Computed values

4H-silicon carbide, complex formed by scandium on the silicon site and an interstitial fluorine atom, 4H polytype, charge -2, Cs symmetry, local vibrational mode: the highest of 4, mostly of atoms other than the defect's F | RPBE at r2SCAN's lattice | harmonic frequency: 1042 cm⁻¹
freestanding 2H-phase MoS2 monolayer with one Mo atom replaced by Ti under 4% in-plane biaxial tension | DFT-HSE06 (remark: such sites, shapes and spins missed their lab check) | shortest Ti–S interatomic distance at charge -2: 2.44 angstrom | q_Bader(Ti), charge state -2: 1.75 e
Ru(0001) surface with a 1/4 ML p(2×2) oxygen adlayer in hcp hollow sites, C atom (bonded to 2 H and 2 C; one of 2 alike) of intact adsorbed BuOH, coverage = 0.99/nm2 | r2SCAN ΔSCF on r2SCAN+rVV10 geometries (remark: not checked against measurements) | initial-state part of the C 1s shift (relative to C bonded to 2 H and 2 C in gaseous BuOH, a mean over 2 such atoms, after adding the adsorbate-free surface's work function): 0.87 eV
a-GaZnO (Ga:Zn = 1:5), O atom (of a hydroxyl; neighbours Zn at 1.97 Å (which has 4 O), Zn at 2.04 Å (4 O), Zn at 2.12 Å (5 O); H at 0.987 Å; 0.99 Å from the defect) at interstitial H (charge +1; as a hydroxyl; nearest metals Zn at 2.4 Å, Zn at 2.4 Å, Zn at 2.5 Å, Zn at 2.5 Å and Zn at 2.7 Å) | DFT-r2SCAN (remark: such values missed their lab check; a learned potential made the glass) | NQCC C_Q for ¹⁷O: -5.15 MHz | quadrupolar asymmetry parameter η_Q: 0.21